r²SCAN run on SbTe5 (space group P2/m), +3% biaxial strain in the (001) plane finished: density of states within about 0.2 eV of the Fermi level = 0.450 states/eV per atom, energy relative to the unstrained cell = 7.177 meV/atom, mean in-plane stress, positive in tension = 1.136 GPa
Tersoff (force field) run on 8H-silicon carbide, -0.5% isotropic strain within the (0001) plane finished: energy relative to the unstrained cell = 0.969 meV/atom, mean in-plane stress, positive in tension = -3.110 GPa